At the DD-PBE0 on HSE06 geometries level, the Ga_i defect in gallium monophosphide (GaP) (charge +2, spin 1/2, about Td symmetry, nucleus: P with 4 Ga at 2.33 to 2.37 Å, 4.57 Å from the atom with the most spin, mean of 12 alike) (remark: the isotropic part lacks core polarization) shows an isotropic ³¹P hyperfine coupling a of 10.2 MHz and an axial ³¹P hyperfine coupling b (A∥ = a + 2b) of 2.17 MHz.

At the DD-PBE0 on HSE06 geometries level, the Vac_In defect in indium monophosphide (InP) (charge -1, spin 1, about C2v symmetry, nucleus: P with 3 In at 2.52 to 2.53 Å, 3.99 Å from the atom with the most spin, mean of 2 alike) (remark: a lower, rearranged state exists; the ground state is unsure; the isotropic part lacks core polarization) shows an isotropic ³¹P hyperfine coupling a of 64.4 MHz and an axial ³¹P hyperfine coupling b (A∥ = a + 2b) of 8.51 MHz.